Calculated properties

Formula, Theory, Closest N(ads)–Cu(surf) contact [Å], Closest O(ads)–Cu(surf) contact [Å], max. C-H bond length (adsorbate) [Å], C–C bond length in the adsorbate [Å], d(C–N) in the adsorbate [Å], d(C–O) in the adsorbate [Å]
CH3C(O)N/Cu(111), rev-vdW-DF2, 1.95, 2.08, 1.10, 1.51, 1.35, 1.28